| compound | space group | system | theory | remark | result |
|---|---|---|---|---|---|
| W | Im-3m | Mo randomly substituted for W, N_defects/N_sites = 12.0/100, static ions, directional average | LDA + Kubo-Greenwood on PBEsol geometries | the extrapolation to zero broadening is over 20% unsure; may be somewhat high, as the method gives the perfect crystal a resistivity too; spin-orbit coupling, which is left out, would probably raise it | ρ_res 0.77 uOhm cm; concentration-normalised residual resistivity of the defects 0.064 μΩ cm per % of sites |
| reaction AlH3(N(CH3)3)* → AlH2(N(CH3)3)* + H* on Al/Ir-terminated IrAl(110) precovered with 9.8 F per nm² | - | in-plane cell area 1.02 nm² | r²SCAN+rVV10//rev-vdW-DF2 | the same calculation in rev-vdW-DF2 missed its lab check on clean surfaces' barriers; the surface itself rearranges; a bond is so stretched that an adsorbate may be little more than its pieces; the layer rearranges into a lower form than its reference; it may split as it lands; the layer has a lower arrangement that the search missed; counts from the reactant's rearranged layer; the top may be too high, as its layer is in a higher form than the reactant's; the search may have missed a lower arrangement of the layer; may include a further rebuilding of the surface | activation energy (Ea) relative to the adsorbed reactant state 0.60 eV |
| Ti(CH3)Cl3* + SiI3* → Ti(CH3)Cl2* + SiClI3* on the Si/Ti-terminated C54-TiSi2(131) surface, Miller indices referred to axes a < b < c | - | - | harmonic transition-state theory on optB88-vdW//rev-vdW-DF2 | the same calculation in rev-vdW-DF2 missed its lab check on barriers; the barrier may be far too high, as the top wasn't joined to the reactant; no saddle, as the path falls straight to the products; a reactant or product has no intact minimum | log10 of the forward rate constant in site⁻¹ s⁻¹ at 200 °C and unit coverages -6.0; log10 of the forward rate constant in site⁻¹ s⁻¹ at 300 °C and unit coverages -2.7; log10 of the forward rate constant in site⁻¹ s⁻¹ at 400 °C and unit coverages -0.3 |
| silicon-rich hydrogenated amorphous silicon nitride (SiN:H) with 13% H (modelled as Si52N56H16) | - | reaction Si-H + HCl → Si-Cl + H2 of one molecule with one Si-H bond, at one 1.48 Å bond picked for a low transition state, with the attacked Si bonded to 1 H and 3 N, and the leaving H to 1 Si | r²SCAN on r²SCAN+rVV10 geometries | the same calculation in r2SCAN+rVV10 missed its lab check on reaction energies; the glass is a bond-switching model | final-state energy relative to the free reactant molecule and pristine glass (by-product in the gas phase, negative if exoergic) -0.62 eV |
| the reaction N2H4* → 2 NH2* on Rh(111) precovered with 3.0 PF3 per nm² | - | 1.01 nm² cell | rev-vdW-DF2 | this method missed its lab check on clean surfaces' barriers | activation energy (Ea) relative to the adsorbed reactant state 0.53 eV; reverse barrier referenced to the products adsorbed separately 1.70 eV; TS energy shift, covered minus clean surface, gas-referenced -0.11 eV |
| layered hexagonal phase of BeO with a zinc cation fraction of 41.7%, constrained to stay flat | - | no applied stress, one SQS realization with cell contents Be28Zn20O48 | HSE06 on r²SCAN+rVV10 geometries | not checked against measurements | VBM relative to wurtzite, aligned at the anions 0.07 eV; CBM offset from the wurtzite phase with alignment at the anions -0.19 eV |
| cubic La2O3 | Ia-3 | interstitial K | DD-RSH-CAM | this charge state isn't settled | closest potassium–oxygen distance, charge state +1 2.59 Å; closest potassium–oxygen distance, charge state 0 2.57 Å |
| atomic C on the Ni-terminated δ-Ni2Si(100) surface | - | axes b < a < c, 1.9 C atoms/nm², most stable site | rev-vdW-DF2 | this method missed its lab check on pure metals; the clean slab may be magnetic | energy change for decomposition of gaseous CH4 into adsorbed C and 2 H2(g) (negative if energy is released) 2.49 eV |
| a-LaAlO3 | - | reaction Al-O + NH3 → Al-NH2 + H-O of one molecule with one Al-O bond, for cleavage of one typical Al–O bond of length 1.76 Å, Al center bound to 4 O, departing O bound to 2 Al and 1 La, angles at O of 120° and 134° to the bond | r²SCAN+rVV10 | a learned potential made the glass; other bonds change too | ΔE_ZPE (free gas + empty glass → pre-reactive complex) 0.16 eV |
| reaction AlH3(N(CH3)3)* → AlH3* + N(CH3)3* on Al/Ni-terminated NiAl(110) precovered with 3.7 (Cp) per nm² | - | in-plane cell area 1.64 nm² | r²SCAN+rVV10//rev-vdW-DF2 | the same calculation in rev-vdW-DF2 missed its lab check on clean surfaces' barriers; the layer rearranges into a higher form than its reference, and a lower one may exist; only an estimate, as no saddle converged | activation energy (Ea) relative to the adsorbed reactant state 0.91 eV |
| gaseous Ru(acac)(CO)2 | - | name: (acetylacetonato)dicarbonylruthenium | G0W0@ωB97X-D3(BJ)//ωB97X-D3(BJ) | not checked against measurements | negative of the energy of occupied level 1 relative to vacuum, counted from the highest, degenerate levels grouped 8.5 eV; negative of the energy of occupied level 2 relative to vacuum, counted from the highest, degenerate levels grouped 8.6 eV; negative of the energy of occupied level 3 relative to vacuum, counted from the highest, degenerate levels grouped 9.0 eV; negative of the energy of occupied level 4 relative to vacuum, counted from the highest, degenerate levels grouped 9.3 eV; negative of the energy of occupied level 5 relative to vacuum, counted from the highest, degenerate levels grouped 9.3 eV; negative of the energy of occupied level 6 relative to vacuum, counted from the highest, degenerate levels grouped 9.6 eV |
| 4H-SiC | P63mc | B on Si's site next to Mg on Si's site, on the quasi-cubic site of Si and the quasi-cubic site of Si, net spin 1 μB at charge -2 and 0 μB at charge -3, in a metastable form at charge -3 | DFT-r2SCAN | the pair isn't bound at some charges; such barriers missed their lab check, and real ones can be far lower | classical e⁻ capture barrier (CCD curve crossing, q_initial = -2) 0.10 eV; electron capture barrier from Marcus theory (initial charge state -2) 0.13 eV; Marcus activation energy for hole capture by the defect in charge state -3 1.33 eV |
| aqueous conversion of [Ta(C6H5O3)(OH)4] (distorted octahedral, singlet, ligand bound by 1 carbonyl O and 1 phenolic O) to [Ta(C6H5O3)(OH)4(H2O)] (octahedral, singlet, ligand bound by 1 phenolic O) | - | balanced by liquid water; ligand, in any protonation state: maltolate | PBE0-D3(BJ)/SMD//B3LYP-D4 with no outer waters | not checked against measurements | Gibbs energy change under standard-state conditions at 25 °C 25.5 kJ/mol |
| Pca2_1 Hf0.5Zr0.5O2(111) ferroelectric capacitor with Ir(111) electrodes under short-circuit boundary conditions | - | 6 cation planes thick, ordered alloy, fcc Ir strained to fit the film, abrupt single-domain model, polarization counted from cubic fluorite, with 1/2 O removed and 1/2 F added for each outermost cation at its top interface, polarized toward the top interface | LDA on r²SCAN+rVV10 geometries | not checked against measurements | internal electric field along the film normal (positive along the polarization) -0.2 MV/cm |
| initially bare Si(100), with buckled dimers (p(2×2)), then modified (added HBr: 6.8 per nm²) | - | recoil ejection of H from the surface, kick along the outward normal to the H atom, which has 1 H-Si bond to the surface and lies 1.61 Å below the highest atom, 1.18 nm² cell at 0 K | HSE06 on r²SCAN geometries | the same calculation in r2SCAN missed its lab check on differences between elements' cohesive energies | unrelaxed removal energy of neutral H (all atoms fixed) 3.61 eV |
| reactant-side complex (gas-phase silylation, IrCl3 + SiHCl3 → Ir(SiCl3)Cl2 + HCl) | - | total spin 1 | ωB97X-D3(BJ) | - | entropy relative to the separated reactants at 298 K and 1 bar -176.2 J/(mol K); Ir–H distance for the extra bond between the two reactants 1.61 Å; MBO(Ir–H) for the additional bond between reactants 1 and 2 0.63; Hirshfeld charge of the first reactant fragment -0.05 e; net unpaired spin population on the atoms from the first reactant 2.02 |
| TS(IrCl(CO)3 + SiHCl3 → Ir(SiCl3)(CO)3 + HCl, gas-phase silylation) | - | step 1 of 2 along the singlet reaction coordinate | ωB97X-D3(BJ) | - | H–Cl separation for the bond created by the reaction 2.74 Å; Mayer bond order of the H–Cl bond formed in the reaction 0.00 |
| wurtzite AlN | - | complex formed by Ga substituting for Al and Ge substituting for Al, charge 0, spin 1/2, about Cs symmetry, nucleus: Al with 4 N at 1.86 to 1.90 Å, 3.16 Å from the atom with the most spin, mean of 2 alike | DFT-HSE06 | this charge is never the stable one; rough, as it's sensitive to the k-mesh; the isotropic part lacks core polarization | ²⁷Al Fermi contact coupling A_iso 13.3 MHz; b(²⁷Al) = (A∥ − A_iso)/2 1.38 MHz |
| ferroelectric orthorhombic HfO2 | - | complex formed by Ta substituting for Hf and H in an interstitial position, charge -3, C1 symmetry, local vibrational mode: the 3rd highest of 3 | DFT-r2SCAN | may lie within the host's longitudinal optical band | KE(defect H)/KE(mode) 0.41; squared amplitude of the normalised mass-weighted eigenvector on one O atom at a distance of 2.07 Å from the defect H 0.12; fraction of the mode's kinetic energy on a nearby O atom (larger contribution of 2 such atoms) 0.08; squared amplitude of the normalized mass-weighted eigenvector on a nearby O atom (smaller value of 2 such atoms) 0.08; squared amplitude of the normalised mass-weighted eigenvector on one O atom at a distance of 2.18 Å from the defect H 0.04; squared amplitude of the normalised mass-weighted eigenvector on one O atom at a distance of 2.20 Å from the defect H 0.02 |
| reaction RuOF4 + (CH3)2NNH2 → RuO(CH3N(CH3)NH)F3 + HF in the gas phase | - | - | ωB97M-V//ωB97X-D3(BJ) | - | Eckart tunneling coefficient of the highest-lying transition state at 100 °C 1; Eckart tunneling coefficient of the highest-lying transition state at 200 °C 1; Eckart tunneling coefficient of the highest-lying transition state at 300 °C 1; Eckart tunneling coefficient of the highest-lying transition state at 400 °C 1 |
| amorphous Si3N4 with 4.3 NH2 and 4.3 NH per nm² | - | etch step (*N)2SiF2 + HF(g) + NH3(g) → (*N)SiF3 + *NH + NH3(g) (HF breaking the Si-N back bond, with NH3 as the proton's relay; once the site has reacted with 1 HF), at the Si that starts bonded to F at 1.59, F at 1.61, N at 1.73 and N at 1.75 Å, whose 1.75 Å bond breaks, 1.16 nm² cell | r²SCAN+rVV10 | this method missed its lab check on barriers; a lower path may exist; a proton is already shared or passed in the adsorbed state; its edge-sharing tetrahedra may be unusually reactive; one patch of a glass that a learned potential made; one site of one small amorphous model; the surface is metastable, as it has a lower form | forward barrier from the adsorbed state 1.30 eV |
| perovskite-phase SrZrO3 with 2 tantalum substituted for zirconium and 1 strontium vacancy for every 8 formula units | - | most stable configuration found, fully relaxed cell, P1 symmetry | r²SCAN+rVV10 | not checked against measurements | average length of the bonds to strontium 2.699 Å; shortest Sr bond length 2.500 Å; effective coordination number (ECoN) of Sr 8.8; Δr_max(Sr) from the ideal site 0.17 Å; average length of the bonds to zirconium 2.089 Å; shortest Zr bond length 2.036 Å |
| hydroxylated α-Al2O3(0001), with 15.3 bridging OH per nm² | - | C atom (in C8H17Cu2N2; bonded to 3 H and C; C-C 1.51 Å) of the adsorbed product of the step O-H* + [Cu(iPr-amd)]2 → O-Cu2(iPr-amd)* + HiPr-amd (iPr-amd = N,N'-diisopropylacetamidinato), coverage 0.73 per nm² | r²SCAN ΔSCF on r²SCAN+rVV10 geometries | not checked against measurements; the product may have lower forms | core-level C 1s binding-energy shift (relative to C bonded to 3 H and C in gaseous [Cu(iPr-amd)]2, C-C 1.53 Å) -0.07 eV; initial-state part of the C 1s shift (relative to C bonded to 3 H and C in gaseous [Cu(iPr-amd)]2, C-C 1.53 Å) 0.50 eV; final-state (screening) part of the C 1s shift (relative to C bonded to 3 H and C in gaseous [Cu(iPr-amd)]2, C-C 1.53 Å) -0.57 eV |
| single-silanol-terminated (101) surface of α-cristobalite SiO2 with a hydroxyl density of 4.9 nm⁻² | - | etch step (*O)3Si(NH2) + HCl(g) → (*O)2SiCl(NH2) + *OH (HCl breaking the Si-O back bond), simulation cell of 1.63 nm² | HSE06-D3(BJ)//r²SCAN+rVV10 | not checked against measurements; a proton is already shared or passed in the adsorbed state | adsorption energy E_ads before reaction (negative = exothermic) -0.87 eV |
| interstitial F near the a-Al2O3/a-InGaZnO4 interface | - | site in a-Al2O3 at 0.2 Å from interface no. 1, coordinated by 2 Al in the +1 state and by 3 Al in the -1 state | HISS | one site in one model; includes a wider rearrangement of the stack; involves a charge at which the stack's own anions bond to each other; the defect moves or rebonds away from this site; the same calculation in HSE06 missed its lab check | +1/-1 trap level above the valence band edge of amorphous InGaZnO4 1.78 eV |
| α-AlF3(01-12) at the pentacoordinated surface site | - | ligand transfer F* + Al(C2H5)3 → C2H5* + AlF(C2H5)2, which hands C2H5 to a top Al atom (originally bonded to 5 F), surface area of 1.92 nm² per cell | ωB97M-V//r²SCAN+rVV10 | r2SCAN+rVV10 missed its lab check on barriers; a higher saddle may lie on the way; a lower path may exist | activation energy Ea, referenced to the adsorbed state 0.80 eV; transition-state energy vs. reactants at infinite separation -1.42 eV; reverse reaction barrier with an intermediate as the initial state 0.15 eV |
| Pb on W's site in free-standing monolayer 2H-WSe2 | - | - | rev-vdW-DF2 | not checked against measurements | ΔEf(q = 0) with μ_Pb from fcc Pb and μ_W from bcc W 5.15 eV |
| amorphous InGaO_x (In/Ga = 1/5) | - | O atom (bonded to 2 Ga; 3.69 Å from the defect) at interstitial H (charge +1; as a hydroxyl; nearest metals Ga at 2.3 Å, Ga at 2.5 Å, Ga at 2.5 Å, Ga at 2.7 Å and Ga at 3.2 Å) | DFT-r2SCAN | not checked against measurements; a learned potential made the glass; without the cell's charged background, about 0.2 eV higher per unit of positive charge; with the core hole its sign may differ | initial-state oxygen 1s core-electron binding energy minus its mean value in the film without defects -0.57 eV; initial-state O 1s core-level binding energy shift relative to the same atom in the defect-free structure 0.22 eV |
| surface reaction Al(CH3)3Cl(ads) + RuCl(CO)3(ads) → Ru(CH3)Cl(CO)3(ads) + Al(CH3)2Cl(ads) on Al/Ru-terminated RuAl(110) | - | - | harmonic transition-state theory on RPBE//rev-vdW-DF2 | the barrier may be far too high, as the path may not begin at the reactant's lowest pose; only an estimate, as no saddle converged | log10 of the forward rate constant in site⁻¹ s⁻¹ at 200 °C and unit coverages 5.3; log10 of the forward rate constant in site⁻¹ s⁻¹ at 300 °C and unit coverages 6.8; log10 of the forward rate constant in site⁻¹ s⁻¹ at 400 °C and unit coverages 7.8; log10 of the reverse rate constant in s⁻¹ at 300 °C, per site at unit coverages -1.1 |
| monoclinic ZrO2(010) between TiN(001) electrodes with 5.5 more O per nm² | - | O atom (bonded to 2 Zr at 1.91 to 2.05 Å with an angle of 139°; 1.6 Å from the defect's centre; 2.6 Å into the monoclinic ZrO2(010) from the electrode's outer plane) at an O vacancy (4.2 Å into the monoclinic ZrO2(010) from the electrode's outer plane) in a stack | r²SCAN ΔSCF | atoms' shifts narrowly missed their lab check; one small model of the interface | defect-induced shift in the O 1s binding energy of the same atom 0.58 eV |
| ZrSiO4 | I41/amd | Y on Zr's site next to interstitial H, charge 0, atom: O with 1 H at 0.99 Å, 1 Si at 1.70 Å, 1 Zr at 2.33 Å and 1 Y at 2.52 Å, 1.0 Å from the defect | DFT-r2SCAN | - | ground-state Bader charge of O -1.50 e; defect-induced change in the Bader charge on oxygen -0.02 e |
| ordered Hf0.5Zr0.5O2 | Pc | complex formed by Sr substituting for Hf and Sr substituting for Hf, polar orthorhombic phase, Hf and Zr in alternate (001) planes, charge -1, spin 1/2, about C1 symmetry, nucleus: Hf with 7 O at 2.04 to 2.28 Å, 3.11 Å from the atom with the most spin | DFT-HSE06 | this charge is never the stable one; the isotropic part lacks core polarization | Hf-177 isotropic HFCC -5.24 MHz; dipolar ¹⁷⁷Hf hyperfine coupling constant T (A∥ = a_iso + 2T) -0.26 MHz |